DFT results

Mo3VS6Se2 (P-6m2) by r²SCAN+rVV10 => lattice parameter a 3.206 Å, cell length c 25.09 Å
CaZnAl (Imm2) by DFT-r2SCAN => lattice parameter a 4.531 Å, length of lattice vector b 7.290 Å, cell length c 7.842 Å, calculated density 3.397 g/cm³, average distance from each atom to its closest neighbor 2.798 Å, closest atom–atom distance 2.628 Å
TiIrCoSi (F-43m), Mg substituting for Ti, 25% Mg by DFT-r2SCAN (remark: not the ground state) => lattice parameter a 5.923 Å, average distance from the dopant site to its 8 nearest neighbors 2.603 Å, atomic volume change ΔΩ/Ω_0 -0.521 %
SnPt3S3Se5 (Pm) by r²SCAN+D3(BJ) => lattice parameter a 6.364 Å, length of lattice vector b 3.680 Å, cell length c 11.11 Å
zircon (ZrSiO4), vanadium incorporated on the Si sublattice, sublattice concentration 1/8 by DFT-r2SCAN => lattice parameter a 6.644 Å, cell length c 6.027 Å, average distance from the dopant site to its 4 nearest neighbors 1.756 Å, atomic volume change ΔΩ/Ω_0 1.274 %
MgTe (R3m), S substituting for Te (site 3 of 3), 1 in 12 by DFT-r2SCAN => lattice parameter a 4.529 Å, cell length c 33.15 Å, average distance from the dopant site to its 4 nearest neighbors 2.526 Å, atomic volume change ΔΩ/Ω_0 -3.237 %
Sc2ZrAl6 (P6/mmm) by DFT-r2SCAN => lattice parameter a 7.692 Å, cell length c 3.180 Å
K2AgCoH6 (P-3m1) by DFT-HSE06 => lattice parameter a 5.668 Å, cell length c 5.120 Å, calculated density 2.926 g/cm³, average distance from each atom to its closest neighbor 1.854 Å, closest atom–atom distance 1.558 Å
ZrBi (P213) by DFT-r2SCAN => lattice parameter a 5.812 Å
AgGa2AsSe2 (I-4m2), point defect Ge_{Ga}, sublattice concentration 1/10 by DFT-r2SCAN => lattice parameter a 4.014 Å, cell length c 18.21 Å, average distance from the dopant site to its 4 nearest neighbors 2.522 Å, atomic volume change ΔΩ/Ω_0 0.953 %
Hf2TaS4Se2 (P-3m1), point defect Bi_{S} (site 2 of 2), sublattice concentration 1/16 by r²SCAN+D3(BJ) => lattice parameter a 3.581 Å, cell length c 18.32 Å, average distance from the dopant site to its 3 nearest neighbors 2.991 Å, atomic volume change ΔΩ/Ω_0 1.743 %
Mo2GaC MAX phase (P63/mmc), point defect Ge_{Ga}, sublattice concentration 1/8 by DFT-r2SCAN => lattice parameter a 3.072 Å, cell length c 12.97 Å, average distance from the dopant site to its 12 nearest neighbors 2.885 Å, atomic volume change ΔΩ/Ω_0 0.110 %